gas-phase proton-transfer reaction Mo(CH2CHCH2)4 + HCl → Mo(CH2CHCH2)3Cl + CH3CHCH2 / ωB97X-D3(BJ) / Mo-C distance (reacting bond in the first reactant): 2.29 Å / Mo-C Mayer bond order (reacting bond in the first reactant): 1.93 / Hirshfeld charge on the Mo in the first reactant: 0.48 e / H-Cl distance (reacting bond in the second reactant): 1.28 Å / H-Cl Mayer bond order (reacting bond in the second reactant): 0.99
the gas-phase ligand exchange Mo(CH2CHCH2)Cp(CO)2 + GeH4 → MoHCp(CO)2 + GeH3CH2CHCH2 / ωB97X-D3(BJ) / Mo-C distance (reacting bond in the first reactant): 2.20 Å / Mo-C Mayer bond order (reacting bond in the first reactant): 1.98 / Hirshfeld charge on the Mo in the first reactant: 0.38 e / Ge-H distance (reacting bond in the second reactant): 1.53 Å / Ge-H Mayer bond order (reacting bond in the second reactant): 0.96 / Hirshfeld charge on the Ge in the second reactant: 0.24 e